Calculations on a Si atom (in C6H16NSi; bonded to 2 H and N, and to F of the surface) of reacted SiH3(NiPr2) (split into C6H16FNSi (with F from the slab, with no bond to the surface) and H (on Si)) on Si(100)-(2×1) with two F atoms per dimer, one at each end (coverage 0.85 per nm²) with r2SCAN on r2SCAN+rVV10 geometries (remark: other products may be lower) yield an atoms-in-molecules (AIM) charge on Si in the ground state of 2.90 e, a Q_Bader of Si (final state, incl. core-hole charge) of 2.50 e and a screening electrons gained by the adsorbate with the core hole (Bader count, which overstates charge transfer) of 0.17.